DFT results

When the reaction Si-OH + H2 → Si-H + H2O of one molecule with one Si-OH bond in amorphous Si36O75H6 cell representing SiO2 with one OH per six silicon atoms (lowest found in a search over such bonds) is calculated with r2SCAN on r2SCAN+rVV10 geometries (remark: the same calculation in r2SCAN+rVV10 missed its lab check on reaction energies; the glass is a bond-switching model), the reaction energy (from the free gas and the empty glass, with the by-product removed to the gas, negative if favourable) is 0.93 eV.
We ran ωB97M-V//r2SCAN+rVV10 on the reaction Al* + 3 F* + 2 NH3(g) → Al vacancy + AlF3(NH3)2(g) at a top Al atom (originally bonded to 2 O and 2 F) on a-Al2O3 with 7.2 F/nm² (1.11 nm² cell) (remark: not checked against measurements; one patch of a glass that a learned potential made; the surface is metastable, as it has a lower form) and found that its overall reaction energy per atom removed is 0.44 eV.
When Cl_i diffusion in tantalum mononitride (P-62m) (at rest Cl takes a site of N and pushes that atom out) is calculated with r2SCAN+rVV10 on rescaled r2SCAN geometries (remark: not checked against measurements; the small cell strains the interstitial, raising its energy; the small cell strains the saddle, raising its energy; a lower path may have been missed), the migration barrier for diffusion in three dimensions (without zero-point energy) is 4.25 eV and the migration barrier for diffusion in three dimensions (with zero-point energy from r2SCAN) is 4.26 eV.
We ran HSE06 on r2SCAN geometries on a Ga atom (bonded to 4 O; 3.49 Å from the defect) at an O vacancy holding two H (charge +2; as one H on metal and a hydroxyl; the missing O was bonded to 1 In, 1 Ga and 2 Zn; nearest metals Ga at 1.7 Å, Zn at 2.1 Å, Zn at 2.3 Å, In at 2.8 Å and Ga at 3.5 Å) in amorphous In-Ga-Zn oxide (In:Ga:Zn = 1:3:2) (remark: such values missed their lab check; a learned potential made the glass; the sign means little, as η is near 1) and found that its quadrupole coupling C_Q of ⁷¹Ga is -14.0 MHz.
We ran r2SCAN + one-dimensional multiphonon theory with HSE06 coupling on a Ga-site vacancy in gallium(III) nitride (net spin 3 μB at charge 0 and 2 μB at charge -1) (remark: the spin is unsure; the carrier changes its orbital on the way; other routes probably dominate; such values missed their lab check badly, and real capture can be far faster) and found that its direct multiphonon capture cross-section at 300 K (hole capture at charge -1) is 5.3e-17 cm².
When an In atom (neighbours O at 2.05, 2.08, 2.14, 2.19 and 2.29 Å; nearest metal Zn at 2.97 Å; 2.9 Å from the defect) at interstitial H (charge 0; as H on metal; nearest metals Zn at 1.8 Å, Zn at 1.8 Å, In at 2.9 Å, In at 3.0 Å and Zn at 3.2 Å) in amorphous In-Zn oxide (In:Zn = 1:1) is calculated with HSE06 on r2SCAN geometries (remark: a learned potential made the glass; the structure isn't a minimum in HSE06; this method's Ga and In couplings were 30 to 70% too small in two measured radicals; the isotropic part lacks core polarization; this form is never the stable one in HSE06), the isotropic ¹¹⁵In hyperfine coupling is -56.2 MHz, the principal ¹¹⁵In hyperfine value (smallest in size) is -54.0 MHz, the principal ¹¹⁵In hyperfine value (middle in size) is -55.2 MHz and the principal ¹¹⁵In hyperfine value (largest in size) is -59.5 MHz.
We ran one-shot HSE06 on r2SCAN+rVV10 orbitals and geometries on a freestanding ZrO2 membrane with (100) faces and 6 cation layers, derived from the cubic Fm-3m polymorph (bare, held to its symmetry) (remark: this method missed its lab check; keeps its phase only while its symmetry is held; the k-mesh can miss a band edge) and found that its ionisation energy (from the bulk band edge, mean of both faces) is 8.58 eV.
We ran ωB97M-V/SMD//B3LYP-D4 with 12 explicit outer waters plus a DLPNO-CCSD(T) correction found without them on the aqueous equilibrium NH2OH ⇌ NH2O⁻ + H⁺ (ligand, in any protonation state: hydroxylamine) (remark: the method's mean absolute error on like measurements is 1.0 log units) and found that its pKa at 25 °C is 12.3.
When HNMe2 adsorbed on bare β-Si3N4(0001) (coverage 0.67 per nm², intact) is calculated with r2SCAN+rVV10 (remark: the surface is metastable, as it has a lower form), the deformation energy of the surface is 0.47 eV, the deformation energy of the adsorbate is 0.13 eV, the interaction energy of the deformed adsorbate and surface is -3.60 eV and the nonlocal dispersion term of the adsorption energy is -0.29 eV.
We ran GGA-PBEsol on the band of the twist of CH2 bonded to C and Si (mixed with the rock of CH3 bonded to C; the higher in wavenumber of 2 such; one mode per cell) at the reacting site after the step Si-H* + Si(nPr)(OMe)3 → Si-Si(nPr)(OMe)2* + MeOH on 2×1-reconstructed (100) face of silicon with one hydrogen atom chemisorbed on every dimer atom (1.2 nm² cell) (remark: the product may have lower forms) and found that its harmonic wavenumber is 1172 cm-1.
We ran r²SCAN on an In atom (with a share of the trapped electrons; neighbours O at 2.08, 2.19 and 2.24 Å; nearest metal Zn at 2.59 Å; 1.79 Å from the defect) at an O vacancy (charge 0; the missing O was bonded to 2 In and 1 Zn; nearest metals In at 1.8 Å, Zn at 2.2 Å, In at 2.5 Å, Ga at 3.3 Å and In at 3.6 Å) in InGaZnO4 (amorphous, low density, 4.75 g/cm³) (remark: not checked against measurements; a learned potential made the glass; includes a lasting rearrangement of the glass; with the core hole its sign may differ) and found that its initial-state In 1s binding-energy shift (relative to its element's mean in the defect-free film) is 0.43 eV and its initial-state In 1s binding-energy shift (relative to the same atom without the defect) is 0.61 eV.
When interstitial Cl in C (Fd-3m) (in the lowest form on its migration path) is calculated with r²SCAN (remark: this method missed its lab check), the relaxation volume (charge +1, Fermi level at the valence band top) is 18.5 Å³ and the relaxation volume (charge +1, Fermi level at the conduction band bottom) is 19.3 Å³.